HSE run on GaN, rhodium replacing gallium, charge -1, spin 3/2, about C3v symmetry, nucleus: Ga with 4 N at 1.90 to 1.97 Å, 3.19 Å from the atom with the most spin, mean of 3 alike finished: CQ(⁶⁹Ga) = -13.6 MHz, EFG asymmetry parameter η = 0.26, spin density integrated over the atom's Voronoi cell = 0.006 electrons, Ns↑ − Ns↓ in the atom's PAW sphere = 0.001 electrons, local p-channel spin population (PAW-sphere projection) = 0.002 electrons, d contribution to the site's PAW-sphere spin magnetisation = 0.003 electrons